Calculated properties

selenium(IV) fluoride [P2₁2₁2₁] was studied in PBE+D3(BJ), where its crystallographic density Dx equals 3.209 g/cm³, its average nearest-neighbor distance equals 1.795 Å, its a equals 5.273 Å, its cell length b equals 5.707 Å, its unit cell dimension c equals 10.66 Å and its mean distance between the selenium site and the 5 closest atoms equals 1.944 Å.
FeSb2 [Fmmm] was studied in MACE-MPA-0 (machine-learned potential) (remark: not the ground state), where its ΔEf equals 0.2 eV atom⁻¹. When FeSb2 (Pnnm) is measured, the formation enthalpy is -15.1 kJ/mol (298 K).